Calculated properties

SiMe3(NMe2) adsorbed on bare α-quartz SiO2(0001), closed by siloxane bridges, molecular adsorption, coverage 0.70 nm⁻² by r²SCAN+rVV10 → surface distortion energy 0.01 eV, molecular deformation energy on adsorption 0.02 eV, interaction energy of the strained adsorbate and surface in the distortion/interaction analysis -0.55 eV, E_c^nl contribution to E_ads -0.37 eV
hexafluoroacetylacetone (enol) adsorbed on 4H-SiC(0001), with one OH on each top Si atom, molecular adsorption, coverage 1.02 nm⁻² by r²SCAN+rVV10 (remark: an idealized termination) → surface distortion energy 0.02 eV, molecular deformation energy on adsorption 0.03 eV, interaction energy of the strained adsorbate and surface in the distortion/interaction analysis -0.75 eV, E_c^nl contribution to E_ads -0.46 eV
SiH4 adsorbed on GaAs(100)-(2×2), ending in As-S pairs, molecular adsorption, coverage 0.78 nm⁻² by r²SCAN+rVV10 → surface distortion energy 0.00 eV, molecular deformation energy on adsorption 0.00 eV, interaction energy of the strained adsorbate and surface in the distortion/interaction analysis -0.30 eV, E_c^nl contribution to E_ads -0.17 eV, zero-point vibrational energy difference upon adsorption 0.03 eV, highest normal-mode wavenumber of the adsorbate in the harmonic approximation 2253 cm^-1
Al(NMe2)3 adsorbed on bare RuAl(110), molecular adsorption, coverage 1.00 nm⁻² by r²SCAN+rVV10 → surface distortion energy 0.37 eV, molecular deformation energy on adsorption 1.85 eV, interaction energy of the strained adsorbate and surface in the distortion/interaction analysis -5.47 eV, E_c^nl contribution to E_ads -1.00 eV